Calculated properties

## rhombohedral LiSnF₃ (space group R3̄)
HSE06+D3 results
net magnetic moment μ: 0.00 μ_B/atom

## hexagonal CoNiP
GGA-PBE results
net magnetic moment μ: 0.00 μ_B/atom

## Co3P (space group I-4)
r²SCAN results
net magnetic moment μ: 0.94 μ_B/atom

## Li4AgBiS4 (space group R-3m)
r2SCAN+rVV10 results
net magnetic moment μ: 0.00 μ_B/atom

## Mg3B2N4 (space group I213)
r²SCAN results
net magnetic moment μ: 0.00 μ_B/atom

## hexagonal SrIr₃Ge₂ (space group P6/mmm)
r²SCAN results
net magnetic moment μ: 0.00 μ_B/atom

## UPtSn (space group F-43m)
r2SCAN+rVV10 results
net magnetic moment μ: 0.00 μ_B/atom

## tetragonal CuCo₃S₄ (space group I4̄2m)
r2SCANh results
net magnetic moment μ: 0.25 μ_B/atom

## orthorhombic YCoGa (space group Pnma)
r²SCAN results
net magnetic moment μ: 0.00 μ_B/atom

## rhombohedral PH₃ (space group R3m)
r2SCAN+D4 results
net magnetic moment μ: 0.00 μ_B/atom

## orthorhombic MgMn₂B₂ (space group Cmmm)
GGA-PBEsol results
net magnetic moment μ: 0.00 μ_B/atom

## monoclinic La₂O₂NF (space group C2/m)
r²SCAN results
net magnetic moment μ: 0.00 μ_B/atom

## tetragonal MnAlSi (space group P4/nmm)
GGA-PBE results
net magnetic moment μ: 0.55 μ_B/atom

## monoclinic Cs₃Rb₃Br₄Cl₂ (space group C2/m)
GGA-PBE results
net magnetic moment μ: 0.00 μ_B/atom

## trigonal Mn₃FeGaS₆ (space group P3m1)
r²SCAN results
net magnetic moment μ: 0.00 μ_B/atom

## β-AgVO₃ (space group Cm)
r²SCAN results
net magnetic moment μ: 0.00 μ_B/atom

## dhcp FeH (space group P63/mmc)
r²SCAN results
net magnetic moment μ: 1.29 μ_B/atom
lab value: FeH (ε' (double hcp), P63/mmc): saturation moment per atom = 1.1 μB (0 K, approximate, x about 1)

## hexagonal Ti₂SnSb (space group P6̄m2)
r²SCAN results
net magnetic moment μ: 0.00 μ_B/atom

## CsWSbO6 (space group Imma)
r²SCAN results
net magnetic moment μ: 0.00 μ_B/atom

## Rb2MgCrF6 (space group Cmc21)
r2SCAN+U results
remark: the magnetic order is undecided
net magnetic moment μ: 0.40 μ_B/atom

## tetragonal GdSc₂Ge₂ (space group I4/mmm)
r²SCAN results
net magnetic moment μ: 1.56 μ_B/atom

## hexagonal Zr₃Ti₃B₂S₄ (space group P6̄m2)
r²SCAN results
net magnetic moment μ: 0.00 μ_B/atom

## trigonal CsKNaSb (space group P3̄m1)
HSEsol results
net magnetic moment μ: 0.00 μ_B/atom

## triclinic Ag₃CuVO₄ (space group P1̄)
r2SCAN+rVV10 results
net magnetic moment μ: 0.00 μ_B/atom